Computed values

At the ωB97X-D3(BJ) level, the gas-phase oxidative addition of SiH2Cl2 to CoH(PF3)3 to form CoH(SiH2Cl)Cl(PF3)3 shows a Hirshfeld charge on the Co in the first reactant of -0.18 e, a Si-Cl distance (reacting bond in the second reactant) of 2.04 Å, a Si-Cl Mayer bond order (reacting bond in the second reactant) of 1.18 and a Hirshfeld charge on the Si in the second reactant of 0.35 e.